Calculated properties

BaSrMo2O8 (Pm), +0.8% isotropic strain within the (100) plane
functional: HSE06
lattice constant a: 4.547 Å
b: 5.902 Å
c: 7.557 Å
mass per unit volume: 4.472 g/cm^3
average nearest-neighbour interatomic distance: 1.881 Å
d_min(Mo–first shell): 1.732 Å

MgCd3SeTe3 (R3m)
functional: vdW-DF-C09
formation energy: -0.50 eV atom⁻¹

ZrNi2P2 (I4/mmm)
functional: SCAN
remark: doubtful: it includes the strain energy of another functional's geometry
formation energy: -0.90 eV atom⁻¹

ZnCdO2 (P4/mmm), uniaxially strained by +3.6% along [001]
functional: r2SCAN
near-Fermi-level density of states (DOS, window half-width ≈ 0.2 eV): 0.044 states/eV per atom
energy difference ΔE with respect to the unstrained lattice: 6.010 meV atom⁻¹
uniaxial stress σ (positive in tension): 4.467 GPa

Ag2CdSnSe4 (I-42m)
functional: GAM
cell volume per atom: 30.9 A^3/atom

SrCaZnAs2 (Cmc21)
functional: r2SCAN
cell volume per atom: 25.1 A^3/atom

TiNiGa (P-62m)
functional: r2SCAN
formation energy: -0.59 eV atom⁻¹

BeZnGe2As4 (I-4), uniaxially strained by +0.5% along [110]
functional: PBEsol
theoretical Eg: 0.51 eV

Ga2Al2As3Sb (Cmm2), uniaxially strained by +1% along [010]
functional: PBEsol
energy difference ΔE with respect to the unstrained lattice: 0.728 meV atom⁻¹
uniaxial stress σ (positive in tension): 0.959 GPa

NbRuSi (P-6m2)
functional: r2SCAN
remark: without LO-TO splitting
highest phonon wavenumber at q = 0 (without LO–TO splitting): 365 cm-1

CuPtAl2 (Pmmm)
functional: HSE06
theoretical Eg: 0.00 eV

Ni3S (Cmcm)
functional: MACE-MPA-0 (machine-learned potential)
remark: doubtful: it relaxed to a cell whose proportions differ from the given one's by over 8%
compression modulus: 118 GPa

TiTaNi2Al4 (Pmm2)
functional: HSE06
wavenumber of the lowest-lying optical phonon at the Brillouin zone centre (negative if imaginary): 63.30 cm-1

Hf2WAl3 (R-3m)
functional: SevenNet-l3i5 (machine-learned potential)
compression modulus: 110 GPa

FeRhSi2 (P4/mmm)
functional: PBEsol
wavenumber of the lowest-lying optical phonon at the Brillouin zone centre (negative if imaginary): 116.2 cm-1

CdZn3Se3Te (Pmm2), uniaxially strained by +1.2% along [010]
functional: HISS+SOC
cell volume per atom: 25.6 A^3/atom